Compound & System & Method & Remark & Bader charge of the Sn atom [e] & Total Bader charge of the ligands [e] & Outward displacement of the Sn atom [Å] & Length of the Sn atom's shortest bond to the surface [Å] & Number of the Sn atom's remaining bonds to the surface \\
\hline
surface-fluorinated rutile-type SnO2(110) with an areal F density of 9.3 nm⁻² & top Sn atom (originally bonded to 5 O and 1 F) carrying 1 DME (DME = 1,2-dimethoxyethane), 1.29 nm² surface cell & r²SCAN+rVV10 & a state may be metastable; sensitive to the slab's thickness & 2.59 & 0.15 & 0.09 & 2.02 & 5 \\